r2SCAN meta-GGA run on infinite-layer CuCaO2, (110) plane strained biaxially by +1.6% finished: density of states within about 0.2 eV of the Fermi level = 0.173 states/eV per atom, mean Fermi velocity = 6.806 10⁵ m/s, Drude plasma energy (mean over directions) = 4.298 eV, resistivity times mean free path, ρλ (mean over directions) = 18.89 10⁻¹⁶ Ω m², energy relative to the unstrained cell = 5.224 meV/atom, mean in-plane stress, positive in tension = 4.389 GPa
WC run on hexagonal Cu-Ag compound CuAg [P-6m2], in the PtAg lattice finished: density of states within about 0.2 eV of the Fermi level = 0.320 states/eV per atom, mean Fermi velocity = 11.43 10⁵ m/s
HSE06 hybrid DFT run on cubic Si4C3Ge [P-43m], under 3 GPa finished: density of states within about 0.2 eV of the Fermi level = 0.065 states/eV per atom
HSE03 run on tetragonal La-Ir-Ga compound LaIrGa5 [P4/mmm] finished: density of states within about 0.2 eV of the Fermi level = 0.292 states/eV per atom, shear modulus (Hill average) = 57.85 GPa, Young's modulus (Hill average) = 143.2 GPa, elastic constant C11 = 184.6 GPa, elastic constant C12 = 35.88 GPa, elastic constant C13 = 51.74 GPa
DFT-LDA run on cubic Mg-Ag-In compound MgAg2In [Fm-3m] finished: density of states within about 0.2 eV of the Fermi level = 0.201 states/eV per atom, mean Fermi velocity = 14.21 10⁵ m/s
HSE06 hybrid DFT run on rhombohedral Ca-Rh-Zn compound Ca2Rh3Zn [R-3m] finished: density of states within about 0.2 eV of the Fermi level = 0.358 states/eV per atom
LAK run on tetragonal Mg-Hf-Rh-In compound Mg2HfRh4In [P4/mmm] (remark: doubtful: the average over energy may be far from the value at the Fermi level itself, and can even change the other way) finished: density of states within about 0.2 eV of the Fermi level = 0.206 states/eV per atom
OFR2 run on rhombohedral Ga2Al3PBi4 [R3m] finished: density of states within about 0.2 eV of the Fermi level = 0.046 states/eV per atom
HSE06 hybrid DFT run on orthorhombic Ti-Nb-Sn compound Ti2NbSn [Cmcm] finished: density of states within about 0.2 eV of the Fermi level = 0.661 states/eV per atom
OFR2 run on EuGe2-type barium silicide, under 2 GPa finished: density of states within about 0.2 eV of the Fermi level = 0.327 states/eV per atom
DFT-LDA run on tetragonal Ta-Fe-Ir compound TaFeIr2 [I-4m2] (remark: not the ground state) finished: density of states within about 0.2 eV of the Fermi level = 0.882 states/eV per atom, mean Fermi velocity = 3.379 10⁵ m/s, largest spin moment on one atom = 0.000 μB
r2SCAN+SOC run on TaCrC [P3m1], +1.5% biaxial strain in the (11-20) plane, other dimensions held finished: density of states within about 0.2 eV of the Fermi level = 0.447 states/eV per atom, mean Fermi velocity = 3.876 10⁵ m/s